Crystal & Theory & Remark & Result \\
\hline
a single Ti adatom on Au(111) & r2SCAN+rVV10 & this method missed its lab check on barriers; the adatom is metastable, as it's lower once it enters or rearranges the surface & hopping diffusion barrier in the easiest direction 0.028 eV; barrier for exchange with a surface atom 0.339 eV \\
a single Mn adatom on Rh(111) under 1.5% of biaxial compression & r2SCAN+rVV10 & not checked against measurements; the slab's magnetism may be an artefact & hopping diffusion barrier in the easiest direction 0.105 eV \\
one Ni adatom on strained Cu(100) (εxx = εyy = +3%) & RPBE & not checked against measurements & hopping diffusion barrier in the easiest direction 0.799 eV; barrier for exchange with a surface atom 0.386 eV \\
isolated Cr adatom on H-terminated Si(100)-(2×1) (one H per dimer atom) & r2SCAN+rVV10 & this method missed its lab check on barriers; the adatom is metastable, as it's lower once it enters or rearranges the surface; it lies within the top layers, so is no ordinary adatom; may depend on the cell and k-mesh & hopping diffusion barrier in the easiest direction 0.329 eV \\